First-principles data

Sr2Mg3InAg2 (I4mm, No. 107) was studied in MACE-MPA-0 (machine-learned potential) (remark: doubtful: the cell and its end members may not have kept one structure), where its energy of mixing ΔE_mix (reference states: SrMg2Ag and SrIn2Ag, both in space group P4/mmm) equals -9.858 meV/atom.
Within r²SCAN+D3(BJ), a substitutional gallium impurity at the tin site (site 1 of 2) in Sn3GeO8 (Cmmm, No. 65) (substitution level 1/6) (remark: doubtful: it includes the strain energy of another functional's geometry) is found to have a substitution energy E_sub of 1.81 eV.
The (100) surface of marcasite-type RuSb2 (Pnnm) (12.0 Å film) was studied in revPBE, where its E_vac − E_F equals 4.50 eV.
Within DFT-PBEsol, Ag2ZnSnS4 (AZTS) (Pmn2_1, No. 31) (remark: doubtful) is found to have a theoretical largest energy gap near the Fermi level of 0.358 eV.